## C (space group Fd-3m), niobium substitutional, charge 0, spin 1/2, about D2d symmetry, nucleus: C with 4 C at 1.54 to 1.56 Å, 2.96 Å from the atom with the most spin, mean of 4 alike
DFT-HSE06 results
smallest-magnitude principal value of the ¹³C hyperfine tensor: -0.48 MHz
A(¹³C) principal value (second largest in magnitude): -2.13 MHz
¹³C hyperfine tensor eigenvalue with the largest absolute value: -2.14 MHz
core-polarization contribution to the ¹³C isotropic hyperfine coupling constant: 0.17 MHz